{"compound": "MgSbSe2I", "space_group": "C2/m", "method": "PET-OMAD-S (machine-learned potential)", "remark": "without LO-TO splitting", "ω_max(Γ) [1/cm]": 272}
{"compound": "XeF2", "space_group": "I4/mmm", "system": "at 4 GPa", "method": "rVV10", "remark": "without LO-TO splitting", "ω_max(Γ) [1/cm]": 465}
{"compound": "Y3Ni4Si4", "space_group": "Immm", "method": "GGA-PBEsol", "remark": "without LO-TO splitting", "ω_max(Γ) [1/cm]": 372}
{"compound": "Sn3Zn2CdS3Se3", "space_group": "Cm", "method": "MACE-MPA-0 (machine-learned potential)", "remark": "without LO-TO splitting", "ω_max(Γ) [1/cm]": 269}
{"compound": "GaPbBi2", "space_group": "Fm-3m", "method": "HSE12s+SOC", "remark": "without LO-TO splitting", "ω_max(Γ) [1/cm]": 63}
{"compound": "La2HfRh4Sn3", "space_group": "P-4m2", "method": "PET-MAD-S 1.6 (machine-learned potential)", "remark": "without LO-TO splitting", "ω_max(Γ) [1/cm]": 212}
{"compound": "ZrTi5AlAs2", "space_group": "Amm2", "method": "PET-MAD-S 1.6 (machine-learned potential)", "remark": "without LO-TO splitting", "ω_max(Γ) [1/cm]": 470}
{"compound": "In5Ga2N7", "space_group": "R3m", "method": "GGA-PBEsol", "remark": "without LO-TO splitting", "ω_max(Γ) [1/cm]": 659}
{"compound": "AlCu5", "space_group": "P2/m", "method": "SevenNet-l3i5 (machine-learned potential)", "remark": "without LO-TO splitting", "ω_max(Γ) [1/cm]": 314}
{"compound": "Mg3WAu12", "space_group": "P4/mmm", "method": "SevenNet-l3i5 (machine-learned potential)", "remark": "without LO-TO splitting", "ω_max(Γ) [1/cm]": 217}
{"compound": "Sr2YRuO6", "space_group": "C2/m", "method": "SevenNet-0 (machine-learned potential)", "remark": "without LO-TO splitting", "ω_max(Γ) [1/cm]": 715}
{"compound": "V2MoS2Se4", "space_group": "P3m1", "method": "rVV10", "remark": "without LO-TO splitting", "ω_max(Γ) [1/cm]": 424}
{"compound": "Co5NiIn6", "space_group": "Cmmm", "method": "PET-OMat-S (machine-learned potential)", "remark": "without LO-TO splitting", "ω_max(Γ) [1/cm]": 204}
{"compound": "CFN", "space_group": "I4mm", "system": "at 4 GPa", "method": "PET-OMAD-S+D3(BJ) (machine-learned potential)", "remark": "without LO-TO splitting", "ω_max(Γ) [1/cm]": 2376}
{"compound": "Ba7Y3S2", "space_group": "Cmmm", "method": "MACE-MPA-0 (machine-learned potential)", "remark": "without LO-TO splitting", "ω_max(Γ) [1/cm]": 207}
{"compound": "Ta2PdSb3", "space_group": "P-4m2", "method": "GGA-PBEsol", "remark": "without LO-TO splitting", "ω_max(Γ) [1/cm]": 204}